{"formula": "Si7P", "sg": "R-3m, no. 166", "case": "distant dopant pair", "xc": "PW91", "interaction energy of the pair (negative for attraction) [eV]": 0.044}